With r2SCAN, we obtain for full-Heusler MnCo2Si ((110) biaxial strain, ε = +4.5%) an electronic DOS in a window of about ±0.2 eV centered on the Fermi energy of 0.312 states/eV per atom, a Fermi velocity averaged over the Fermi surface of 5.333 10⁵ m/s, a spin polarisation of the electronic states near the Fermi level of 85.70 %, a highest spin moment of any atom of 3.246 Bohr magnetons, an E_strain of 55.52 meV per atom and an average in-plane stress (tensile positive) of 16.26 GPa. Experiment gives unstrained MnCo2Si (Heusler, Fm-3m) an ordered moment of 3.57 μB (for Mn). With HSE06, we obtain for the Ag-Y-Zn compound AgYZn4 (P6/mmm, #191) a bulk elastic modulus of 74 GPa.